Crystal  Symmetry  System  Theory  Remark  Result  expt.
zincite (ZnO)  -  -  SevenNet-0+D3(BJ) (machine-learned potential)  -  formation energy from the elements -1.48 eV per atom  formation enthalpy -350.7 kJ/mol (zincite, 298 K)
Ti₂SrSnO₆  Amm2  -  HSE06  -  calculated direct band gap 2.994 eV  -
TiZrBa₂O₆  Amm2  lattice parameters set to Pb₂ZrTiO₆ values  GGA-PBE  -  static dielectric constant 35.9  -
In4Ga3Sb6As  R3m  -  PET-OMat-S (machine-learned potential)  without LO-TO splitting  top zone-centre optical mode 228 cm-1  -
In₃Al₃As₃Bi₂Sb  Cm  -  PBE+D3(BJ)  -  D(E) averaged from about 0.4 eV below to about 0.4 eV above EF 0.127 states/eV per atom  -
ordered Si₀.₁₂₅Ge₀.₈₇₅  Amm2  +2% uniaxial deformation along [010]  Tersoff (force field)  -  volume 22.6 Å^3/atom  -
Sr3Ti2PbO9  P4/mmm  -  LDA  -  formation energy from the elements -3.15 eV per atom  -
TaN  P-62m  -2% biaxial strain parallel to (0001)  LDA  -  D(E) averaged from about 0.2 eV below to about 0.2 eV above EF 0.090 states/eV per atom; energy relative to the unstrained structure 20.65 meV atom⁻¹; avg. in-plane stress (+ = tension) -15.38 GPa  -
Cd2ZnSeTe2  P3m1  -  Stillinger-Weber (force field)  -  bulk modulus K 49 GPa  -
ordered Ge₀.₇₅Si₀.₂₅O₂  C2/m  -  HSE03  doubtful: it includes the strain energy of another functional's geometry  total energy with respect to the P2/m-ordered phase -3.245 meV atom⁻¹  -
Al₂YLaO₆  P4/mmm  +1.5% biaxial strain parallel to (001)  MACE-MPA-0 (machine-learned potential)  -  energy relative to the unstrained structure 5.442 meV atom⁻¹; avg. in-plane stress (+ = tension) 5.363 GPa  -
ordered AlAs₀.₅Sb₀.₅  R3m  -  HSE06@PBE  -  calculated direct band gap 0.958 eV  -
MoWS₂Se₂  P-3m1  +1% uniaxial deformation along [1-100]  PBE+D3(BJ)  doubtful: the gap is so narrow that the bands may be inverted  harmonic mean of the directional hole effective masses 0.985 m₀  -
WTaSe₂Te₂  P-6m2  -1% uniaxial deformation along [1-100]  rev-vdW-DF2  -  D(E) averaged from about 0.2 eV below to about 0.2 eV above EF 0.561 states/eV per atom; energy relative to the unstrained structure 1.048 meV atom⁻¹; uniaxial stress (tension positive) -1.346 GPa  -
Ba2LaCu3O7  Pmmm  -  vdW-DF2  -  volume 15.3 Å^3/atom  -
Sr₂BaO₃  P-3m1  -  GGA-PBEsol  -  GH 50.35 GPa; Young's modulus (Voigt–Reuss–Hill average) 126.7 GPa; elastic stiffness c11 150.3 GPa; elastic stiffness c12 52.05 GPa; elastic stiffness c13 56.77 GPa  -